Simulation summary

With r²SCAN on r²SCAN+rVV10 geometries, we obtain for the adsorbed product of the step AlMe3 → AlMe2* + Me* on adsorbate-free wurtzite-type ZnO(101̄0) (adsorbate coverage of 0.75 per nm²) (remark: the product may have lower forms) a shift of the vacuum level by the adsorbate (relative to the adsorbate-free surface) of -0.03 eV.
Calculations on the adsorbed product of the step O-H* + O-SnBr3* → (O)2SnBr2* + HBr (earlier: SnBr4 binds at O-H and loses Br as HBr) on amorphous SiO₂ with 4.1 OH groups/nm² (adsorbate coverage of 0.69 per nm²) with r²SCAN on r²SCAN+rVV10 geometries (remark: one small patch, and a learned potential made the glass; the surface is metastable, as it has a lower form; the product may have lower forms) yield a shift of the vacuum level by the adsorbate (relative to the adsorbate-free surface) of -0.19 eV.